When FeCoNi2Si8 (space group Cm) is calculated with PBE, the calculated band gap is 0.0 eV. When NbMoSe3Te (space group P3m1) is calculated with LDA, the density of states within about 0.2 eV of the Fermi level is 0.694 states/eV per atom.